Calculated properties

| crystal | system | theory | maximum restoring force F_max on H [eV/Å] | upward displacement of the H atom at maximum force [Å] | outgoing angle θ_out measured from the normal as the H gets clear of the surface [°] | lateral KE of the ejected H as it comes clear [eV] | instantaneous kinetic energy of the substrate atoms as the H breaks clear [eV] | max atomic displacement (slab atoms, at the time of H escape) [Å] |
|---|---|---|---|---|---|---|---|---|
| Si0.5Ge0.5(100)-(2×1), with one H on each dimer atom, then modified (added HCl: 3.3 per nm²) | recoil ejection of H from the surface, kick along the outward normal to the H atom, which has 1 H-Ge bond to the surface and lies 2.10 Å below the highest atom, 1.22 nm² cell at 0 K, one trajectory after a recoil of 3.337 eV | r²SCAN molecular dynamics | 2.71 | 0.53 | 30 | 0.04 | 0.02 | 0.06 |